When the reaction [C8H17S]* + MoO2Cl2 → Cl* + [C8H17S]MoO2Cl at a full inhibitor layer of 1-octanethiol (bound by OctSH → C8H17S* + ½ H2; 5.9 per nm²), less one molecule per cell, on bare Mo(110) (1.54 nm² cell) is calculated with r2SCAN+rVV10 (remark: not checked against measurements; the reference layer relaxed to a lower form; the top may be a constrained point on the way into the layer), the transition-state energy (relative to the separated reactants) is -0.07 eV.